Computed values

N₁₁Si₆Y₃ in P4bm; G₀W₀@r2SCAN; offset of the lowest direct bandgap above the fundamental bandgap in one-shot GW before excitonic corrections: 0.06 eV